With PBEsol on HSE06 geometries, we obtain for the Mn_Ga–V_Ga center in wurtzite gallium(III) nitride (P6₃mc) (charge -3, spin 2, about Cs symmetry, nucleus: Mn with 4 N at 1.83 to 2.07 Å, part of the defect and with the most spin) (remark: not checked against measurements; may be spin-contaminated) a ⁵⁵Mn quadrupole coupling constant C_Q of -35.2 MHz. With HISS, we obtain for a vacancy of O next to interstitial H in monoclinic HfO2 (P21/c) (on the O site with 4 Hf neighbours at a mean 2.20 Å, net spin 0 μB at charge -1 and 1 μB at charge -2) (remark: this method missed its lab check) an E(-/2-) - E_VBM of 6.18 eV and an E_CBM - E(-/2-) of 0.40 eV. With ωB97X-D3(BJ), we obtain for the transition state of the gas-phase insertion Ti(CH3)2Cp2 + SiCl2 → Ti(SiCl2CH3)(CH3)Cp2 (singlet reaction channel) an imaginary frequency magnitude of 51 cm⁻¹ and a sum of Hirshfeld atomic charges Σq over the fragment from reactant 1 of 0.03 e. With r²SCAN+rVV10, we obtain for the etch step (*GeH)(*Si)2Si(OH) + H2O(g) + H2O(g) → (*Si)2Si(OH)2 + *GeH2 + H2O(g) (H2O breaking the Si-Ge dimer bond, with a second H2O as the proton's relay) on (OH + H)/Si₀.₅Ge₀.₅(100) (one Si–OH and one Ge–H per dimer, alternate sides of the row) (target Si bound before the step to O at 1.66 Å, Ge at 2.47 Å and two Si neighbours at 2.35 and 2.36 Å, 2.47 Å bond severed, in-plane cell area 1.22 nm²) (remark: its k-points omit Γ, so the gap may be too wide; one random arrangement of the alloy) a HOMO level of the slab before the etch step (E_vac = 0) of -4.72 eV, a vacuum-aligned LUMO level of the starting slab of -3.23 eV and an E_HOMO of the reacted slab (E_vac = 0, any gas product removed) of -4.82 eV. With HSE06, we obtain for Zr on Al's site next to a vacancy of N in wurtzite AlN (P63mc) (charge +1, spin 1/2, about Cs symmetry, nucleus: Zr with 4 N at 2.04 to 2.79 Å, part of the defect and with the most spin) (remark: hardly checked against measurements for such a metal; much of the isotropic part may be the PAW potential's error; the isotropic part is numerically unsure by about 3 MHz; the orbital term is left out, and may be large; the isotropic part lacks core polarization) a ⁹¹Zr isotropic hyperfine coupling constant of 27.6 MHz. With RPBE//rev-vdW-DF2, we obtain for the reaction Ir(C2H4)2(acac)(g) + 2 N2H4(g) → Ir(s) + 3/2 C2H4(g) + 4 HCN(g) + 2 CO(g) + 13/2 H2(g) (acac: acetylacetonate) (remark: this method missed its lab check, putting depositions too far uphill) a ΔE_elec of reaction of 6.18 eV, a Gibbs free energy of reaction at 200 °C and 1 bar partial pressure of each gas of -3.14 eV, a Gibbs free energy of reaction at 300 °C and 1 bar partial pressure of each gas of -4.69 eV and a Gibbs free energy of reaction at 400 °C and 1 bar partial pressure of each gas of -6.26 eV. Calculations on Ni(dmap)2 adsorbed on Ni/Si-terminated NiSi(111) precovered with 3.9 CH3 per nm² (1.54 nm² cell, dmap: 1-dimethylamino-2-propoxide) with r²SCAN+rVV10//rev-vdW-DF2 (remark: the same calculation in rev-vdW-DF2 missed its lab check on clean surfaces; a bond is so stretched that an adsorbate may be little more than its pieces; an adsorbed state may be short-lived) yield a change in adsorption energy relative to the clean surface (positive = weaker binding) of 2.21 eV. Calculations on one impact of a neutral 5 eV F atom on single free layer of graphene (incident along the normal, aimed at a point 0.1 Å from the highest C atom, on a line that passes 0.10 Å from C at the top and 1.36 Å from C at the top, slab at 0 K, depths below the host's highest atom, negative above it) with r²SCAN molecular dynamics (remark: one trajectory, not a mean) yield an instantaneous depth of the bombarding particle 1.1 fs into the trajectory of -2.96 Å, an instantaneous depth of the bombarding particle 8.9 fs into the trajectory of -2.33 Å, an instantaneous depth of the bombarding particle 16.7 fs into the trajectory of -1.70 Å, an instantaneous depth of the bombarding particle 24.7 fs into the trajectory of -1.19 Å, an instantaneous depth of the bombarding particle 32.6 fs into the trajectory of -1.29 Å and an instantaneous depth of the bombarding particle 53 fs into the trajectory of -1.93 Å. Calculations on a Cl atom (in Cl3Ti; bonded to Ti, and to Mg of the surface) of the adsorbed product of the step TiCl4 → TiCl3* + Cl* on bare MgO(100) (coverage 0.71 per nm²) with r²SCAN+rVV10 (remark: the product may have lower forms) yield a bonded Cl–Ti distance of 2.41 Å, a chlorine–magnesium bond distance to the surface of 2.60 Å and a height relative to the topmost heavy atom of the surface before adsorption of 2.6 Å. With rev-vdW-DF2//r²SCAN+rVV10, we obtain for the etch step (*Si)Si(OH)3 + H(g) → *Si• + SiH(OH)3(g) (H• breaking the last Si-Si back bond) on Si(111) surface with each topmost Si atom bonded to one H atom (simulation cell of 1.15 nm²) (remark: r2SCAN+rVV10 missed its lab check on barriers; a lower path may exist; a state is metallic, and so sensitive to the k-mesh; semilocal DFT tends to lower or remove radicals' barriers) an energy of the transition state with respect to the infinitely separated reactants of 0.21 eV. With r²SCAN + harmonic transition-state theory, we obtain for a V_O defect in the vicinity of the interface between Al₂O₃ and the As-terminated (001) surface of In₀.₅Ga₀.₅As (5.2 Å into the amorphous Al2O3 from interface 1, the upper As-terminated (001) face of In0.5Ga0.5As against Al2O3, total charge 0, reaction: the O vacancy + H2 → 2 H on its cations) (remark: one path at one site in one model; only H's modes are counted, with one too many at the saddle; no tunnelling; not checked against measurements) a forward H/D kinetic isotope effect at 125 °C of 1.1, a forward H/D kinetic isotope effect at 400 °C of 1.1, a KIE (k_H/k_D) of the reverse reaction at 125 °C of 0.9 and a KIE (k_H/k_D) of the reverse reaction at 400 °C of 0.8. With PBEsol, we obtain for the band of the bend of OH bonded to Al and In (the higher in wavenumber of 2 such; one mode per cell) at the reacting site before the step O-H* + O-AlCl2* → (O)2AlCl* + HCl (earlier: AlCl3 monomer binds at O-H and loses Cl as HCl) on amorphous InGaZnO4 with 6.9 OH per nm² (1.2 nm² cell) (remark: not checked against measurements; one small patch, and a learned potential made the glass; other bonds also changed, which the equation doesn't show) an out-of-plane IR intensity per cell of 6.9 km/mol. Calculations on an isolated Co adatom on Cu(111) with 25% Mg in the top layer with PBEsol (remark: the same calculation in r2SCAN+rVV10 missed its lab check on metal adatoms; the added element's arrangement is assumed) yield an E_ads (vs. isolated atom, negative = bound) of -3.756 eV. With r2SCAN, we obtain for an extra Rh atom in amorphous SiO2 with one OH group to six Si (charge +2, mean over cells' lowest sites) (remark: the glass is a bond-switching model) a Bader charge of Rh of 1.26 e and a M_tot of 2.3 μB. With r²SCAN+rVV10, we obtain for SiH2(NHtBu)2 adsorbed on bare Cu2O(111) (molecularly adsorbed at 0.81 per nm²) (remark: at best metastable, as a reacted form is lower in r2SCAN+rVV10) an adsorbate net charge from Bader analysis of 0.10 e and a vacuum energy level shift on adsorption of -1.03 eV. Calculations on an unsaturated bond on a Ge atom bonded to three other Ge atoms, close to the interface of HfO₂ on Ge(001) (0.7 Å into the Ge from interface 2, the lower (001) face of Ge against HfO2, total charge 0, reaction: Ge-H + H2O → Ge-OH + H2) with HSE06 + transition-state theory with a kT/h prefactor (remark: one path at one site in one model; may include a change elsewhere in the stack; not checked against measurements) yield a decadic logarithm of the forward rate constant in 1/s, corrected for zero-point energy, at 125 °C of -4.4, a decadic logarithm of the forward rate constant in 1/s, corrected for zero-point energy, at 400 °C of 2.9, a base-10 logarithm of the reverse rate constant (s⁻¹) including zero-point energy at 125 °C of -8.1 and a base-10 logarithm of the reverse rate constant (s⁻¹) including zero-point energy at 400 °C of 0.7. Calculations on Si at the C site near the SiO₂/polar 4H-SiC interfaces, model no. 3 (3.8 Å into the 4H-SiC from interface 1, the Si face, (0001), of 4H-SiC against SiO2, at a site bonded to 4 Si, Fermi level at the VBM of 4H-SiC, against Si and graphite) with r2SCAN (remark: one site in one model; not checked against measurements) yield a formation energy of the +1 charge state of 3.91 eV and a formation energy of the 0 charge state of 3.95 eV. With rev-vdW-DF2, we obtain for SiCl₄ adsorbed on Si-terminated Mo₃Si(110) precovered with 11.8 N per nm² (in-plane cell area 1.35 nm²) (remark: the surface itself rearranges; the layer rearranges into a lower form than its reference; may include a further rebuilding of the surface) a d_max(Cl-Si) within the adsorbate of 2.05 Å. With CCSD(T)//ωB97X-D3(BJ), we obtain for the gas-phase dissociative electron attachment e⁻ + SiMe2F(NHSiMe3) → SiMe2F⁻ + NHSiMe3 (remark: not checked against measurements) a 0 K thermochemical threshold energy of 4.03 eV. Calculations on gaseous TePhCl (name: chloro(phenyl)tellurium) with B2GP-PLYP-D3(BJ)//ωB97X-D3(BJ) (remark: not checked against measurements; spin-contaminated) yield a vertical detachment energy of the anion of 2.68 eV. With harmonic transition-state theory on optB88-vdW//rev-vdW-DF2, we obtain for the reaction CH3N(CH2)CH3* → CH3N(CH)CH3* + H* on Al/Cu-terminated θ-CuAl2(101) (remark: the same calculation in rev-vdW-DF2 missed its lab check on barriers) a log₁₀ of the forward rate constant k_f (s⁻¹) at 200 °C of 3.9, a log₁₀ of the forward rate constant k_f (s⁻¹) at 300 °C of 5.7, a log₁₀ of the forward rate constant k_f (s⁻¹) at 400 °C of 7.1 and a log₁₀(k_−1/s⁻¹), reverse step, per site with θ = 1 for each reacting adsorbate, T = 300 °C of 9.7. With optB86b-vdW on r²SCAN geometries, we obtain for Ca_Al in RhAl (rhodium aluminide) (Pm3̄m) (chemical potentials bounded by the elemental phases or spontaneous vacancy formation, competing compounds not considered) (remark: not checked against measurements) a heat of solution of bulk calcium at the Rh-rich limit of -0.26 eV and a heat of solution of bulk calcium at the Al-rich limit of 1.47 eV. Calculations on an added Co atom in a-Nb₂O₅ (charge +2 e, most stable site in each amorphous cell, cell-averaged) with r2SCAN (remark: a learned potential made the glass) yield a Bader charge of Co of 1.42 e and a M_tot of 3 μB. With PBEsol, we obtain for the band of the in-plane vibration of H bonded to three Ru (the lower in wavenumber of 2 such; one mode per cell) at the reacting site after the step MeOH → OMe* + H* (MeOH dissociates at a bond to H) on Ru(0001), with a quarter layer of O in hcp hollows (2×2) (in-plane cell area of 1.0 nm²) (remark: not checked against measurements; the product may have lower forms) an out-of-plane IR intensity per cell of 0.0 km/mol.